{"compound": "OH-covered β-Ga2O3(010) (terminal hydroxyl density 5.8 nm⁻², bridging hydroxyl density 5.8 nm⁻²)", "system": "Cl atom (in Cl3Zr; bonded to Zr; accepting an H bond from O) of the adsorbed product of the step O-H* + ZrCl4 → O-ZrCl3* + HCl, surface coverage 0.73 nm⁻²", "method": "r2SCAN+rVV10", "remark": "the product may have lower forms", "Cl–Zr bond length [Å]": 2.53, "H-bond distance as acceptor, measured to the H on the donor O [Å]": 2.22, "perpendicular height above the outermost heavy atom of the adsorbate-free substrate [Å]": 0.3}
{"compound": "gaseous GeCl3(OSiMe3)", "system": "name: trichloro(trimethylsiloxy)germane", "method": "binary-encounter-Bethe (BEB) theory on G0W0 levels//ωB97X-D3(BJ)", "remark": "not checked against measurements", "Maxwellian EII rate coefficient at kT_e = 2 eV [m³/s]": 3.9e-16, "Maxwellian EII rate coefficient at kT_e = 3 eV [m³/s]": 4.1e-15, "Maxwellian EII rate coefficient at kT_e = 5 eV [m³/s]": 3.1e-14, "Maxwellian EII rate coefficient at kT_e = 10 eV [m³/s]": 1.8e-13}
{"compound": "a-InGaZnO (In:Ga:Zn = 5:1:3)", "system": "O atom (bonded to 1 In, 1 Ga and 1 Zn; 3.99 Å from the defect) at interstitial H (charge +1; as a hydroxyl; nearest metals Zn at 2.3 Å, Zn at 2.4 Å, Zn at 2.6 Å, In at 2.8 Å and Zn at 3.0 Å)", "method": "r2SCAN", "remark": "such values missed their lab check; a learned potential made the glass", "nuclear quadrupole coupling constant C_Q of ¹⁷O [MHz]": 5.77, "electric field gradient asymmetry parameter": 0.12}
{"compound": "wurtzite AlN co-doped with Mg (16.7% of cation sites) and Zr (16.7% of cation sites)", "system": "(0001) epitaxial film, +2% biaxial strain, alloy modeled by one Al32Mg8Zr8N48 SQS, polarization reversal of 48 formula units along the lowest path found without constraints", "method": "HSE06 on r2SCAN+rVV10 geometries", "remark": "not checked against measurements", "transition-state energy for polarization switching, relative to the initial polar state [meV per formula unit]": 50.9}
{"compound": "clean, distorted cubic TaN(100) surface", "system": "Si atom (bonded to 3 H and N) of intact adsorbed trisilylamine, surface coverage 0.65 nm⁻²", "method": "PBEsol ΔSCF on r2SCAN+rVV10 geometries", "remark": "its lab check passed, but had no case like this; the thin slab distorts; the surface is metastable, as it has a lower form; the slab is probably too thin, so it may be 0.4 eV off; at best metastable, as a reacted form is lower; a bond of the surface opens", "BE(Si 2p3/2) relative to the Fermi edge with single-line experimental calibration [eV]": 101.45}
{"compound": "orthorhombic hafnium(IV) oxide", "space_group": "Pca2_1", "system": "Mg atom occupying a Hf lattice site complexed with a Ti atom occupying a Hf lattice site (Mg_Hf–Ti_Hf), charge -1, spin 1/2, about C1 symmetry, nucleus: O with 3 Hf at 2.05 to 2.15 Å, 2.76 Å from the atom with the most spin", "method": "HSE06", "remark": "this charge is never the stable one; the electron may be partly the host's own", "PAW-sphere p spin population of the atom [electrons]": 0.020}
{"compound": "alpha-Al2O3", "space_group": "R-3c", "system": "C on Al's site next to Y on Al's site, charge +2, C1 symmetry, local vibrational mode: the 3rd highest of 3, mostly of atoms other than the defect's C", "method": "PBEsol at r2SCAN's lattice", "remark": "its lab check passed, but had no case like this", "vibrational frequency in the harmonic approximation [cm^-1]": 1044}
{"compound": "zircon-type hafnium(IV) silicate", "system": "Si-on-Hf antisite defect complexed with a Si-on-Hf antisite defect (Si_Hf–Si_Hf), charge +3, spin 3/2, about C1 symmetry, nucleus: Si with 4 O at 1.60 to 1.71 Å, part of the defect, 7.06 Å from the atom with the most spin", "method": "HSE06", "Voronoi spin population of the atom [electrons]": 0.000}
{"compound": "Hf-N bond-breaking reaction in wet etching of an oxidized hafnium nitride surface (modeled as the cluster Hf(OH)3-NHHf(OH)3) by aqueous HF2⁻", "system": "with 3 extra explicit water molecules and 1 M etchant, route where the new group first attaches to the metal", "method": "PBE0-D3(BJ)/SMD//B3LYP-D4", "remark": "this method missed its lab check; rough, as its top isn't a saddle; the metal has fewer neighbors than in many solids, so may react far more easily than its film; the metal may hold too few waters; ωB97M-V's barriers on metals are below measured ones; forms with a further bridge, which can be much lower, were left out", "activation free energy at 25 °C (largest rise from the reactants or any earlier minimum) [kJ mol⁻¹]": 59.9, "log10 of the Eyring rate constant per bond (s⁻¹) at 25 °C and 1 M etchant": 2.3}
{"compound": "4H-carborundum", "system": "Rh atom occupying a Si lattice site (Rh_Si), 4H polytype, charge -2, spin 3/2, on the hexagonal site of Si, about C3v symmetry, nucleus: C with 4 Si at 1.86 to 1.91 Å, 4.77 Å from the atom with the most spin, mean of 9 alike", "method": "r2SCAN on HSE06 geometries", "Voronoi spin population of the atom [electrons]": 0.021}
{"compound": "reaction 1/2 [Al(N(CH3)2)3]2(g) + NiCp(NO)(g) → NiAl(s) + CpH(g) + 3 CH3NCH2(g) + 1/2 N2(g) + H2O(g)", "method": "ωB97M(2) with measured sublimation enthalpies and rev-vdW-DF2's formation energy of the solid", "remark": "the same calculation in ωB97M-V missed its lab check", "ΔH_r at 298 K [eV]": 1.77}
{"compound": "gas-phase abstraction Ti(CH3)2Cp2 + Cl → Ti(CH2)(CH3)Cp2 + HCl", "method": "transition-state theory with Eckart tunneling on ωB97M-V//ωB97X-D3(BJ)", "remark": "not checked against measurements; in ωB97M-V at 300 °C it's limited by collisions, so only an upper bound; overstated, as the saddle lies below the reactants", "log10 of the high-pressure-limit rate constant (cm³ molecule⁻¹ s⁻¹) at 100 °C": -9.4, "log10 of the high-pressure-limit rate constant (cm³ molecule⁻¹ s⁻¹) at 200 °C": -9.3, "log10 of the high-pressure-limit rate constant (cm³ molecule⁻¹ s⁻¹) at 300 °C": -9.3, "log10 of the high-pressure-limit rate constant (cm³ molecule⁻¹ s⁻¹) at 400 °C": -9.3}
{"compound": "amorphous InGaZnO4 bearing 6.9 OH groups per square nanometer", "system": "C atom (in a molecule with no bond to the surface; bonded to 3 H and C; one of 4 alike) of intact adsorbed SiH3(NiPr2), surface coverage 0.86 nm⁻²", "method": "r2SCAN ΔSCF on r2SCAN+rVV10 geometries", "remark": "not checked against measurements; one small patch, and a learned potential made the glass; the surface is metastable, as it has a lower form", "C 1s binding energy shift relative to C bonded to 3 H and C in gas-phase SiH3(NiPr2) [eV]": -0.62, "initial-state contribution to the C 1s core-level shift relative to C bonded to 3 H and C in gas-phase SiH3(NiPr2) [eV]": 0.31, "final-state contribution to the C 1s core-level shift relative to C bonded to 3 H and C in gas-phase SiH3(NiPr2) [eV]": -0.93}
{"compound": "tetragonal niobium trialuminide", "space_group": "I4/mmm", "system": "D0₂₂-type, [1-11] shear on (110), only the resolved shear stress nonzero", "method": "PBEsol", "remark": "not checked against measurements", "engineering shear strain γ_m corresponding to the stress maximum [%]": 21}
{"compound": "the gas-phase dissociative electron attachment e⁻ + Pt(CO)2(CNMe) → Pt(CO)(CNMe)⁻ + CO", "system": "CNMe: methyl isocyanide", "method": "CCSD(T)//ωB97X-D3(BJ)", "remark": "not checked against measurements", "0 K thermochemical threshold energy [eV]": 0.11}
{"compound": "SiO2 on silicon(001) strained 1.5% in biaxial tension", "system": "Si atom (bonded to 3 Si at 2.41 to 2.52 Å; 1.8 Å from the defect's centre; 8.4 Å into the Si from the interface) at a Si vacancy (charge -1; spin moment 1 μB; 7.6 Å into the Si from the interface) in a stack", "method": "PBEsol ΔSCF on HSE06 geometries", "remark": "atoms' shifts narrowly missed their lab check; one small model of the interface; the mean of any spin-split line; the frozen core made Si's shifts 12% too large in test molecules", "Si 2p chemical shift relative to the same atom in the absence of the defect [eV]": 0.09}
{"compound": "aqueous oxidation of the Si-Sb bond of SiH2(OH)-SbH2 (a cluster model of antimony-doped silicon) by ClO⁻", "system": "oxidation by a one-step mechanism, 1 mol dm⁻³ etchant, 3 explicit water molecules added", "method": "LC-ωPBE-D3(BJ)/SMD//B3LYP-D4", "remark": "this method missed its lab check; the change with temperature is unreliable; only the oxidant's O transfer was searched, and its Cl transfer may be much faster", "log10 of the Eyring rate constant per bond (s⁻¹) at 80 °C and 1 M etchant": 4.9}
{"compound": "aqueous cleavage of the Si-O bond of Si(CH2Cl)(CH3)2-OSiH3 (a cluster model of a silylated oxide or low-k film) by water", "system": "microsolvated by 3 additional waters, in pure water, associative channel", "method": "ωB97M-V/SMD//B3LYP-D4", "remark": "this method missed its lab check", "electronic complexation energy (reactant complex minus separated reactants) [kJ mol⁻¹]": -25.5, "relative electronic energy of TS1 (Si–O bond forming, separated reactants = 0) [kJ mol⁻¹]": 73.2, "electronic energy of INT1 (adduct) relative to the isolated reactants [kJ mol⁻¹]": 69.1, "electronic energy of TS2 (H transfer) relative to the separated reactants [kJ mol⁻¹]": 76.2, "E_elec rel. to isolated reactants (2nd intermediate, adduct) [kJ mol⁻¹]": 75.0, "ΔE_elec of TS3 relative to the reactant asymptote, Si-O bond rupture and 2 H transfers [kJ mol⁻¹]": 84.5}
{"compound": "clean monoclinic ZrO2(-111) surface", "system": "ligand transfer O* + CF4 → O-CF3* + F*, which hands F to a top Zr atom (originally bonded to 6 O), surface area of 1.33 nm² per cell", "method": "transition-state theory on HSE06-D3(BJ)//r2SCAN+rVV10", "remark": "not checked against measurements", "log10 of the rate per empty site in s⁻¹ for gas-phase reactant at 1 Torr crossing the barrier at 150 °C": -22.7, "log10 of the rate per empty site in s⁻¹ for gas-phase reactant at 1 Torr crossing the barrier at 250 °C": -17.9, "log10 of the rate per empty site in s⁻¹ for gas-phase reactant at 1 Torr crossing the barrier at 350 °C": -14.6, "log10 of the rate constant (s⁻¹) from the adsorbed state at 150 °C": -15.0, "log10 of the rate constant (s⁻¹) from the adsorbed state at 250 °C": -9.8, "log10 of the rate constant (s⁻¹) from the adsorbed state at 350 °C": -6.3}
{"compound": "C on Si's site near the interface of nitrided SiO2 on the polar faces of 4H-SiC", "system": "1.9 Å into the amorphous SiO2 from interface 2, the C face, (000-1), of 4H-SiC against nitrided SiO2, at a site bonded to 4 O", "method": "r2SCAN", "remark": "one site in one model; shallow levels aren't counted; includes a wider rearrangement of the stack; its rebonding leaves an atom further out short of a bond; involves a charge that breaks a bond of the interface's own", "equilibrium charge state for E_F = E_VBM of 4H-SiC [e]": 1, "stable charge q for a Fermi energy at the 4H-SiC conduction-band edge [e]": -2}
{"compound": "a-SiO2 slab with a surface OH concentration of 4.1 per nm²", "system": "reaction O-H* + O-GeBr3* → (O)2GeBr2* + HBr (later ligand exchange; following O-H* + GeBr4 → O-GeBr3* + HBr; the grafted Ge is bonded to one O of the surface), in-plane supercell area of 1.45 nm²", "method": "HSE06-D3(BJ)//r2SCAN+rVV10", "remark": "one patch of a glass that a learned potential made", "calculated thin-slab E_g including surface states prior to reaction [eV]": 5.29, "highest occupied level of the slab relative to the vacuum level before the reaction [eV]": -8.74, "slab LUMO energy relative to vacuum before the reaction step [eV]": -3.45, "calculated gap between the highest occupied and lowest unoccupied levels of the thin slab at the transition state (surface states included) [eV]": 4.00, "calculated E_LUMO − E_HOMO of the thin slab after the step (surface states counted, any volatile product removed) [eV]": 5.81, "vacuum-aligned highest occupied eigenvalue of the slab in the final state without any gas-phase product [eV]": -8.80}
{"compound": "Ga-Zn-O in the amorphous phase (Ga:Zn at. ratio 1:5)", "system": "O atom (bonded to 5 Zn; 2.91 Å from the defect) at interstitial H (charge +1; as a hydroxyl; nearest metals Zn at 2.4 Å, Zn at 2.5 Å, Zn at 2.5 Å, Zn at 2.6 Å and Zn at 2.8 Å)", "method": "r2SCAN", "remark": "such values missed their lab check; a learned potential made the glass; includes a lasting rearrangement of the glass", "nuclear quadrupole coupling constant C_Q of ¹⁷O [MHz]": 2.81, "electric field gradient asymmetry parameter": 0.07}
{"compound": "(110)-oriented silicon with hydrogen surface termination outside the reaction site", "system": "band of the bend of SiH bonded to three Si (4 modes per cell) beside the reacting site before the step SiH3CH3(g) → SiH3* + CH3* (at two bonded surface atoms (bare Si and bare Si)), in-plane cell area of 1.3 nm²", "method": "PBEsol", "remark": "not checked against measurements", "infrared intensity per cell for polarization perpendicular to the surface [km/mol]": 1.3}
{"compound": "cubic elemental iron", "space_group": "Im-3m", "system": "(112)[11-1] shear loading, all other σ_ij = 0", "method": "PBEsol", "cell magnetic moment M_tot (1 atoms, 17.5% shear strain) [μB]": 2.19, "cell magnetic moment M_tot (1 atoms, 21% shear strain) [μB]": 2.19}
{"compound": "transition state of the gas-phase ligand exchange Pt(CH3)2(cod) + SiH2I2 → Pt(CH3)(cod)I + SiH2ICH3", "system": "singlet path, step 2 of 2; cod: 1,5-cyclooctadiene", "method": "ωB97X-D3(BJ)", "imaginary frequency magnitude [cm^-1]": 225, "Pt–Si bond length (additional bond between the reactants) [Å]": 2.59, "Pt-Si Mayer bond order (extra bond between the reactants)": 0.35, "q_Hirshfeld (first reactant fragment) [e]": 0.37}
{"compound": "a Si dangling bond (backed by one Ge, one O and one Si) near the interface of SiO2 on Si0.5Ge0.5(001) strained to Si", "system": "0.7 Å into the Si0.5Ge0.5 from interface 2, total charge 0, reaction: Si-H + HF → Si-F + H2", "method": "HISS", "remark": "one path at one site in one model; not checked against measurements", "forward energy barrier [eV]": 1.43}
{"compound": "reaction Ge(GeH3)(OH)2-GeH3 + HF2⁻ (Ge-Ge cleavage, aqueous, Ge cluster model)", "system": "1 M etchant, +2 explicit H2O, direct reaction, no adduct formed", "method": "LC-ωPBE-D3(BJ)/SMD//B3LYP-D4", "remark": "this method missed its lab check; the change with temperature is unreliable; ωB97M-V's barriers for Ge and SiGe are far above those from measured etch rates", "log10 of the Eyring rate constant per bond (s⁻¹) at 80 °C and 1 M etchant": -8.7}
{"compound": "zircon-type ZrSiO4", "system": "C atom occupying a Si lattice site (C_Si)", "method": "DD-RSH-CAM", "remark": "this charge state isn't settled", "d_min(C–O), q = -2 [Å]": 1.39, "distance of the C atom from the lattice site, charge -2 [Å]": 1.26}
{"compound": "reaction Ru(C6H6)(chd)(g) + 12 NH3(g) → Ru(s) + 12 HCN(g) + 19 H2(g)", "system": "chd: 1,3-cyclohexadiene", "method": "rev-vdW-DF2", "remark": "this method missed its lab check, putting depositions too far uphill", "ΔE_el for the reaction [eV]": 24.77, "free energy change of the reaction at 200 °C, 1 bar of each gas [eV]": 8.67, "free energy change of the reaction at 300 °C, 1 bar of each gas [eV]": 6.23, "free energy change of the reaction at 400 °C, 1 bar of each gas [eV]": 3.75}
{"compound": "tetragonal Ta4N5", "space_group": "I4/m", "system": "Li_i migration", "method": "PBEsol on r2SCAN geometries", "remark": "not checked against measurements; the whole cell distorts, so it may depend on the cell's size; a lower path may be missing", "migration energy along [001] [eV]": 5.77, "upper bound on the 3D migration barrier [eV]": 5.88, "transition-state solution energy of Li, highest saddle, vs. elemental bulk Li [eV]": 4.51}
{"compound": "N_O with added H near the a-SiO2/a-InGaZnO4 interface", "system": "1.1 Å from interface 2 on the amorphous InGaZnO4 side", "method": "HSE06", "remark": "one site in one model; the passivant doesn't stay bonded at the defect; its depth differs with its charge", "net spin polarization N↑ − N↓ in charge state +5 [μB]": 1, "peak single-atom spin from Hirshfeld population analysis, on N, in the +5 charge state [μB]": 0.46}
{"compound": "NH3 on PF3-precovered Mo(110) (3.6 PF3/nm²)", "system": "in-plane cell area 1.12 nm²", "method": "optB88-vdW//rev-vdW-DF2", "remark": "the same calculation in rev-vdW-DF2 missed its lab check on clean surfaces", "E_ads (negative if bound) [eV]": -1.46, "weakening of adsorption relative to the clean surface (positive if weaker) [eV]": -0.34}